Calculated properties

## Cl-passivated Si(100)-2×1 with each dimer atom bonded to one Cl, reaction MoO2Cl2 → MoOCl* + O* + Cl* (in which further bonds part too, opening one of the surface's Si-Si bonds, with one of its O inserted into a bond of the surface), lateral cell area 1.18 nm², under 10 Pa of gas
transition-state theory on optB88-vdW//r2SCAN+rVV10 results
remark: r2SCAN+rVV10 missed its lab check on sticking probabilities; a lower path may exist; a structure isn't fully relaxed; its electronic state is in doubt; other bonds change too; the saddle may be that of another motion; with estimated vibrations
log10 of the first-order rate constant for reaction of the adsorbed species, in s⁻¹, at 250 °C: -4.6

## S_Al in Al(111) (site depth 4.7 Å)
rev-vdW-DF2 results
z(S) − z(top atoms of clean surface): -3.98 Å
off-site displacement of S: 0.72 Å
shortest S–Al distance: 2.40 Å
net charge on sulfur (Bader partitioning): -1.64 e
maximum host-atom displacement Δr_max: 0.14 Å

## amorphous In-Ga-Zn-O (In:Ga:Zn = 5:1:3), O atom (neighbours Ga at 1.82 Å (which has 3 O), In at 2.08 Å (5 O), In at 2.19 Å (6 O); 2.92 Å from the defect) at an O vacancy (charge +1; the missing O was bonded to 1 In, 1 Ga and 1 Zn; nearest metals Ga at 1.6 Å, Zn at 1.7 Å, In at 2.3 Å, Zn at 3.4 Å and In at 3.5 Å)
LAK on r2SCAN geometries results
remark: not checked against measurements; a learned potential made the glass; it may ionize in a larger cell; this form is never the stable one in HSE06
A_iso(¹⁷O): -56.1 MHz
smallest-magnitude principal value of the ¹⁷O hyperfine tensor: -44.4 MHz
principal ¹⁷O hyperfine coupling constant of intermediate magnitude: -44.8 MHz
oxygen-17 principal hyperfine parameter A of largest magnitude: -79.2 MHz

## acac_ad + CH3OH_ad → Hacac_ad + CH3O_ad on the (10-11) surface of Ru, Hacac: acetylacetone (enol), acac: acetylacetonate
harmonic transition-state theory on optB88-vdW//rev-vdW-DF2 results
remark: the same calculation in rev-vdW-DF2 missed its lab check on barriers
log10 of the site-normalized forward rate constant in s⁻¹ at unit coverages, 200 °C: 8.8
log10 of the site-normalized forward rate constant in s⁻¹ at unit coverages, 300 °C: 9.4
log10 of the site-normalized forward rate constant in s⁻¹ at unit coverages, 400 °C: 9.8
log10 of the reverse rate constant in s⁻¹ at 300 °C, per site at unit coverages: 9.1